Computed values

Ac3UO7 in Cmcm / HSE06 (remark: without spin-orbit coupling) / complexity factor of the electrons in HSE06: 1.1 / electron mass in HSE06, in the lightest direction: 1.42 mₑ / electron mass in HSE06, in the heaviest direction: 37.81 mₑ / least vertical distance from the electrons' band to the next, near its edge, in HSE06: 0.00 eV / assured complexity factor of the electrons in HSE06: 0.9 / assured density-of-states mass of the electrons in HSE06: 2.75 mₑ
LiNbO3-type ZnTiO3 in R3c / HSE06 / complexity factor of the electrons in HSE06: 7.8 / electron mass in HSE06, in the lightest direction: 1.89 mₑ / electron mass in HSE06, in the heaviest direction: 2.99 mₑ / least vertical distance from the electrons' band to the next, near its edge, in HSE06: 0.00 eV / assured complexity factor of the electrons in HSE06: 3.4 / assured density-of-states mass of the electrons in HSE06: 6.95 mₑ
Sr₄Al₆WO₁₆ in #217 / HSE06 / complexity factor of the electrons in HSE06: 1 / electron mass in HSE06, in the lightest direction: 0.57 mₑ / electron mass in HSE06, in the heaviest direction: 0.57 mₑ / least vertical distance from the electrons' band to the next, near its edge, in HSE06: 0.65 eV / assured complexity factor of the electrons in HSE06: 1 / assured density-of-states mass of the electrons in HSE06: 0.56 mₑ
Sr₃Ga₄O₉ in #2 / HSE06 / complexity factor of the electrons in HSE06: 1 / electron mass in HSE06, in the lightest direction: 0.37 mₑ / electron mass in HSE06, in the heaviest direction: 0.40 mₑ / least vertical distance from the electrons' band to the next, near its edge, in HSE06: 1.98 eV / assured complexity factor of the electrons in HSE06: 1 / assured density-of-states mass of the electrons in HSE06: 0.39 mₑ
tetragonal zircon bismuth vanadate in #141 / HSE06 / complexity factor of the electrons in HSE06: 6.2 / electron mass in HSE06, in the lightest direction: 0.56 mₑ / electron mass in HSE06, in the heaviest direction: 4.86 mₑ / least vertical distance from the electrons' band to the next, near its edge, in HSE06: 0.34 eV / assured complexity factor of the electrons in HSE06: 5.9 / assured density-of-states mass of the electrons in HSE06: 4.05 mₑ
ZnHfN₂ in #156 / HSE06 / complexity factor of the electrons in HSE06: 8.2 / electron mass in HSE06, in the lightest direction: 0.66 mₑ / electron mass in HSE06, in the heaviest direction: 1.99 mₑ / least vertical distance from the electrons' band to the next, near its edge, in HSE06: 1.75 eV / assured complexity factor of the electrons in HSE06: 7.5 / assured density-of-states mass of the electrons in HSE06: 3.08 mₑ
GaAl₂N₃ in #36 / HSE06 / complexity factor of the electrons in HSE06: 1 / electron mass in HSE06, in the lightest direction: 0.28 mₑ / electron mass in HSE06, in the heaviest direction: 0.30 mₑ / least vertical distance from the electrons' band to the next, near its edge, in HSE06: 1.52 eV / assured complexity factor of the electrons in HSE06: 1 / assured density-of-states mass of the electrons in HSE06: 0.29 mₑ
CaCdO2 in R-3m / HSE06 / complexity factor of the electrons in HSE06: 1 / electron mass in HSE06, in the lightest direction: 0.32 mₑ / electron mass in HSE06, in the heaviest direction: 0.32 mₑ / assured complexity factor of the electrons in HSE06: 1 / assured density-of-states mass of the electrons in HSE06: 0.31 mₑ / least vertical distance from the electrons' band to the next, near its edge, in HSE06, up to 5 eV: 4.23 eV
scheelite-type zirconium germanate / HSE06 / complexity factor of the electrons in HSE06: 5.6 / electron mass in HSE06, in the lightest direction: 0.82 mₑ / electron mass in HSE06, in the heaviest direction: 3.40 mₑ / least vertical distance from the electrons' band to the next, near its edge, in HSE06: 0.42 eV / assured complexity factor of the electrons in HSE06: 5.6 / assured density-of-states mass of the electrons in HSE06: 3.47 mₑ
BiAsO4 in I41/a / HSE06 / complexity factor of the electrons in HSE06: 4.1 / electron mass in HSE06, in the lightest direction: 0.66 mₑ / electron mass in HSE06, in the heaviest direction: 0.82 mₑ / least vertical distance from the electrons' band to the next, near its edge, in HSE06: 0.67 eV / assured complexity factor of the electrons in HSE06: 4.1 / assured density-of-states mass of the electrons in HSE06: 1.82 mₑ
BaZn2O3 in Immm / HSE06 / complexity factor of the electrons in HSE06: 1 / electron mass in HSE06, in the lightest direction: 0.31 mₑ / electron mass in HSE06, in the heaviest direction: 0.38 mₑ / least vertical distance from the electrons' band to the next, near its edge, in HSE06: 2.03 eV / assured complexity factor of the electrons in HSE06: 1 / assured density-of-states mass of the electrons in HSE06: 0.33 mₑ
CNAS (Ca₃Al₃NbSi₂O₁₄) / HSE06 / complexity factor of the electrons in HSE06: 2.9 / electron mass in HSE06, in the lightest direction: 1.21 mₑ / least vertical distance from the electrons' band to the next, near its edge, in HSE06: 0.07 eV / assured complexity factor of the electrons in HSE06: 2.3 / assured density-of-states mass of the electrons in HSE06: 4.63 mₑ / least vertical distance from the electrons' band to the next, near its edge, in HSE06, up to 5 eV: 0.07 eV
zinc aluminate spinel / HSE06 / complexity factor of the electrons in HSE06: 1 / electron mass in HSE06, in the lightest direction: 0.38 mₑ / electron mass in HSE06, in the heaviest direction: 0.38 mₑ / assured complexity factor of the electrons in HSE06: 1 / assured density-of-states mass of the electrons in HSE06: 0.37 mₑ / least vertical distance from the electrons' band to the next, near its edge, in HSE06, up to 5 eV: 3.39 eV
Ca₂ZnN₂ in #139 / HSE06 / complexity factor of the electrons in HSE06: 8.4 / electron mass in HSE06, in the lightest direction: 0.78 mₑ / least vertical distance from the electrons' band to the next, near its edge, in HSE06: 1.79 eV / assured complexity factor of the electrons in HSE06: 8.4 / assured density-of-states mass of the electrons in HSE06: 4.84 mₑ / least vertical distance from the electrons' band to the next, near its edge, in HSE06, up to 5 eV: 1.79 eV
Ca2YW2O8(AsO4) in I41/a / HSE06 / complexity factor of the electrons in HSE06: 0.8 / electron mass in HSE06, in the lightest direction: 1.84 mₑ / electron mass in HSE06, in the heaviest direction: 5.30 mₑ / least vertical distance from the electrons' band to the next, near its edge, in HSE06: 0.00 eV / assured complexity factor of the electrons in HSE06: 0.8 / assured density-of-states mass of the electrons in HSE06: 2.08 mₑ
Sr4Ga6O13 in Iba2 / HSE06 / complexity factor of the electrons in HSE06: 1 / electron mass in HSE06, in the lightest direction: 0.31 mₑ / electron mass in HSE06, in the heaviest direction: 0.35 mₑ / least vertical distance from the electrons' band to the next, near its edge, in HSE06: 1.82 eV / assured complexity factor of the electrons in HSE06: 1 / assured density-of-states mass of the electrons in HSE06: 0.32 mₑ